First-principles data

diamond cubic Si [Fd-3m, cubic], substitutional Ni (NiSi), charge +1, spin 1/2, about C3v symmetry, nucleus: Si with 4 Si at 2.35 to 2.37 Å, 3.92 Å from the atom with the most spin, mean of 3 alike / hybrid DFT (HSE06) (remark: sensitive to the k-mesh) / net spin on the atom (in its Voronoi cell) 0.033 electrons / net s spin on the atom (in its PAW sphere) 0.002 electrons / net p spin on the atom (in its PAW sphere) 0.014 electrons / net d spin on the atom (in its PAW sphere) 0.001 electrons